Calculated properties

Formula	Symmetry	Method	Result
Sr2Pb2YCu3O8	Pmna	r²SCAN+U	mean Bader atomic volume of strontium 16.6 Å³; mean Bader atomic volume of lead 22.4 Å³; mean Bader atomic volume of yttrium 11.8 Å³; mean Bader atomic volume of copper 11.4 Å³; mean Bader atomic volume of oxygen 13.3 Å³
ThNi4Cd	F-43m	DFT-r2SCAN	mean Bader atomic volume of thorium 19.6 Å³; mean Bader atomic volume of nickel 13.2 Å³; mean Bader atomic volume of cadmium 16.8 Å³
Ba2SrMoO6	C2/m	DFT-r2SCAN	mean Bader atomic volume of barium 23.8 Å³; mean Bader atomic volume of strontium 15.5 Å³; mean Bader atomic volume of molybdenum 8.3 Å³; mean Bader atomic volume of oxygen 14.4 Å³
Pd2GeO6	Pnnm	DFT-r2SCAN	mean Bader atomic volume of palladium 11.0 Å³; mean Bader atomic volume of germanium 6.2 Å³; mean Bader atomic volume of oxygen 10.9 Å³